Ba2HfTaO6 in Fm-3m; r2SCAN; electron-phonon coupling constant λ: 0.208; electrons' mean free path at 300 K: 13.32 nm
Cu2STe in P-4m2, +2.4% biaxial strain in the (100) plane; PBEsol; electron-phonon coupling constant λ: 0.556; electrons' mean free path at 300 K: 5.587 nm